| Compound | Space group | System | Method | Work function [eV] |
|---|---|---|---|---|
| (110) δ′-dititanium nitride surface | I41/amd, #141 | 7.3-Å-thick slab | DFT (PBE) | 3.15 |
| RhBi | - | (10-10) film, about 7 Å thick, with Zn for the outermost Bi | DFT (PBEsol) | 4.75 |
| (11-20) trigonal NiCo2Si6 surface | P-3m1, #164 | 7.5-Å-thick slab | DFT (PBEsol) | 5.06 |
| millerite (nickel(II) sulfide) | R3m, #160 | (11-20) surface plane, 4.7-Å-thick slab | r2SCAN meta-GGA | 5.23 |